Simulation summary

cubic LaAlO3 (Pm-3m), -1.5% biaxial strain in the (110) plane by HSE06@PBE → calculated smallest direct gap 5.147 eV [experimental value: unstrained LaAlO3 (perovskite, R-3c): band gap = 5.6 eV]
In4AuAlAs5P (Cm), using the In4GaAlAs5P cell parameters by DFT (PBE) → mean distance to the nearest neighbour 2.551 Å, mean distance from the Au site to its 4 nearest neighbours 2.530 Å
Ta4WVC6 (P3m1) by DFT (PBEsol) → density of states within about 0.4 eV of the Fermi level 0.382 states/eV per atom
WO2, sheet by PBE0@PBE → calculated band gap 2.85 eV
Cs2AuInCl6 (Pmn21), at 2 GPa by DFT (PBE) → longest distance from Cl to its first shell of neighbours 2.716 Å, change in volume -12.98 %
NiAs-type MoN (P63/mmc) by DFT (r2SCAN) → elastic constant C33 598.4 GPa, elastic constant C44 94.03 GPa, Poisson's ratio (Hill average) 0.334, longitudinal speed of sound in a polycrystal 7.701 km/s, transverse speed of sound in a polycrystal 3.845 km/s, elastic Debye temperature 595.1 K
FeCo<sub>2</sub>Ni (P-6m2) by DFT (PBE) → density of states within about 0.2 eV of the Fermi level 1.108 states/eV per atom, mean Fermi velocity 2.575 10⁵ m/s, spin polarisation near the Fermi level -52.52 %, largest spin moment on one atom 2.208 μB
ordered W<sub>0.5</sub>Mo<sub>0.5</sub>GeSi (P4mm) by DFT (PBE) → volume 14.5 Å³/atom
Li<sub>4</sub>SrSe<sub>2</sub>I<sub>2</sub> (P4/mmm) by DFT (PBE) (remark: doubtful: it includes the strain energy of another functional's geometry) → formation energy -1.36 eV/atom
SnGeSi<sub>4</sub> (P3m1) by DFT-LDA → volume 21.9 Å³/atom
SrAl<sub>2</sub>ZrO<sub>6</sub> (P4/mmm) by DFT (r2SCAN) → calculated band gap 2.08 eV
β-Sn, at 1 GPa by DFT (PBEsol) → resistivity times mean free path, ρλ (in the basal plane) 7.721 10⁻¹⁶ Ω m², resistivity times mean free path, ρλ (along c) 9.073 10⁻¹⁶ Ω m²